formula; symmetry; system; method; calculated band gap [eV]
Cs₂PbSnBr₆; P4/mmm; (110) biaxial strain, ε_∥ = +2.4%, ε_⊥ = 0; GLLB-SC; 2.3
AuCu6; R-3m; -1.5% uniaxial strain along [0001]; GGA-PBEsol; 0.0
Mg₄SnZnO₆; P2/m; at p = 2 GPa; HSE06@PBE; 1.5
PtNi₃Al₄; P4/mmm; applied [001]–[110] shear of +5.4%; LDA (VWN); 0.0
SrCaScGeO6; F-43m; -; GGA-PBEsol; 0.0
KHV₂O₆; R3; -; mBJ; 3.1
ordered Hf₀.₈Zr₀.₂N; R-3m; -1% equibiaxial strain in (0001); GGA-PBE; 0.0
Ag₉Pd₅; P3m1; using the Ag₉In₅ cell parameters; GGA-PBEsol; 0.0